Calculated properties

compound, symmetry, system, theory, remark, result
B2 CoAl, Pm-3m, +1.5% uniaxial strain along [001], DFT (r2SCAN), -, density of states within about 0.2 eV of the Fermi energy 0.365 states/eV per atom
hafnium vanadium selenide (HfVSe4), "P2/m, #10", under biaxial strain of +0.75% in the (100) plane, DFT-PBEsol, "doubtful: the average over energy may be far from the value at the Fermi level itself, and can even change the other way", density of states within about 0.2 eV of the Fermi energy 0.468 states/eV per atom; spin polarization near the Fermi level 73.27 %
intermetallic Co3Cu, "P-6m2, #187", -, RPBE, -, density of states within about 0.2 eV of the Fermi energy 1.024 states/eV per atom; average Fermi velocity 2.730 10⁵ m/s; spin polarization near the Fermi level -67.90 %; largest atomic spin magnetic moment 1.680 μB
barium palladium antimonide (BaPd2Sb2), "P4/mmm, #123", keeping the BaPd2As2 lattice, DFT (LDA), -, density of states within about 0.2 eV of the Fermi energy 0.269 states/eV per atom
intermetallic Sc2AgCu, "P4mm, #99", keeping the Ti2AgCu lattice, DFT-PBEsol, -, density of states within about 0.2 eV of the Fermi energy 0.949 states/eV per atom; average Fermi velocity 1.717 10⁵ m/s
As2In4NP, "P-42m, #111", -, DFT-PBEsol, doubtful, density of states within about 0.2 eV of the Fermi energy 0.074 states/eV per atom
intermetallic NiCuSn, "P3m1, #156", -, DFT (r2SCAN), -, density of states within about 0.2 eV of the Fermi energy 0.554 states/eV per atom
Sr2TiRuO6, I4/m, -, LDA (VWN), -, density of states within about 0.2 eV of the Fermi energy 0.566 states/eV per atom
Mg2Cu3O5, Imm2, -, DFT-PBEsol, -, density of states within about 0.2 eV of the Fermi energy 0.388 states/eV per atom; spin polarization near the Fermi level 5.51 %; largest atomic spin magnetic moment 0.546 μB
indium lithium oxide (InLiO), "P4/mmm, #123", -, DFT-PBEsol, -, density of states within about 0.2 eV of the Fermi energy 0.141 states/eV per atom
intermetallic La2IrSn4, "Amm2, #38", under biaxial strain of +3% in the (010) plane, DFT-PBE, -, density of states within about 0.2 eV of the Fermi energy 0.557 states/eV per atom; strain energy E_s 15.61 meV/atom; average in-plane stress (tensile positive) 2.979 GPa
potassium copper niobium nitride (KCuNbN2), "P-4m2, #115", -, DFT-PBE, -, density of states within about 0.2 eV of the Fermi energy 0.528 states/eV per atom
tungsten nitride (W2N), "I41/amd, #141", keeping the Ti2N lattice, DFT-PBEsol, -, density of states within about 0.2 eV of the Fermi energy 0.721 states/eV per atom
intermetallic TaW2Mo, "F-43m, #216", -, DFT (r2SCAN), -, density of states within about 0.2 eV of the Fermi energy 0.391 states/eV per atom; average Fermi velocity 8.039 10⁵ m/s
intermetallic La2CoNi, "R3m, #160", -, WC, -, density of states within about 0.2 eV of the Fermi energy 1.198 states/eV per atom
platinum nickel silicide (PtNi4Si5), "P4/mmm, #123", -, DFT-PBE, -, density of states within about 0.2 eV of the Fermi energy 0.347 states/eV per atom